At the r2SCAN+rVV10 with HSE06 band edges level, cubic C(110) deposited on orthorhombic Ag2SeO4(011) shows a valence offset (film less substrate) of 0.345 eV and a conduction offset (film less substrate) of 3.62 eV.

According to r2SCAN+rVV10 with HSE06 band edges, orthorhombic K2PtS2(011) deposited on cubic Ge(111), coincidence cell 3 has a valence offset (film less substrate) of -1.75 eV and a conduction offset (film less substrate) of -0.0147 eV.

At the r2SCAN+rVV10 with HSE06 band edges level, double perovskite Ca3WO6(001) deposited on zinc-blende ZnTe(110) shows a valence offset (film less substrate) of -3.12 eV and a conduction offset (film less substrate) of -0.534 eV.

According to r2SCAN+rVV10 with HSE06 band edges, tetragonal AgInSe2(110) deposited on trigonal La2O2Se(0001) has a valence offset (film less substrate) of 0.214 eV and a conduction offset (film less substrate) of -2.16 eV.

At the r2SCAN+rVV10 with HSE06 band edges level, cubic ZnS(100) deposited on rock-salt KF(100) shows a valence offset (film less substrate) of 3.82 eV and a conduction offset (film less substrate) of -1.18 eV.

According to r2SCAN+rVV10 with HSE06 band edges, Cmc21 Cs2S3(110) on P-3m1 SnSe2(0001) has a valence offset (film less substrate) of 0.649 eV and a conduction offset (film less substrate) of 1.80 eV.

At the r2SCAN+rVV10 with HSE06 band edges level, P63/mmc WS2(0001) on P63/mmc Na3Sb(0001) shows a valence offset (film less substrate) of -0.925 eV and a conduction offset (film less substrate) of -0.309 eV.

At the r2SCAN+rVV10 with HSE06 band edges level, cubic CuI(110) deposited on SnSe(100) [Pnma], coincidence cell 2 shows a valence offset (film less substrate) of -0.258 eV and a conduction offset (film less substrate) of 1.32 eV.

According to r2SCAN+rVV10 with HSE06 band edges, cubic HfO2(110) deposited on cubic BaO(100) has a valence offset (film less substrate) of -0.745 eV and a conduction offset (film less substrate) of 1.46 eV.

According to r2SCAN+rVV10 with HSE06 band edges, C2/c Ta2O5(100) on R-3 MgPdF6(01-12) has a valence offset (film less substrate) of 2.11 eV and a conduction offset (film less substrate) of 2.56 eV.

At the r2SCAN+rVV10 with HSE06 band edges level, orthorhombic Ca2SnO4(010) deposited on zircon-type ZrSiO4(110), coincidence cell 2 shows a valence offset (film less substrate) of 0.333 eV and a conduction offset (film less substrate) of -1.68 eV.

According to r2SCAN+rVV10 with HSE06 band edges, cubic ZrO2(110) deposited on cubic InP(110) has a valence offset (film less substrate) of -2.57 eV and a conduction offset (film less substrate) of 1.04 eV.